Calculated properties

| Compound | Space group | System | Theory | Remark | Highest Γ-point phonon frequency [cm^-1] |
|---|---|---|---|---|---|
| Ga3AlPBi3 | Cm, #8 | - | PET-OMAD-S (machine-learned potential) | without LO-TO splitting | 366 |
| Y2MnFeO6 | P-6m2, #187 | - | PET-OMat-S (machine-learned potential) | not the ground state; without LO-TO splitting | 713 |
| Pt3Pd2Ni2 | R3m | - | EAM (force field) | without LO-TO splitting | 250 |
| B2 CoAl | Pm-3m | +4.5% uniaxial strain along [111], other dimensions held | GGA-PBE | without LO-TO splitting | 331 |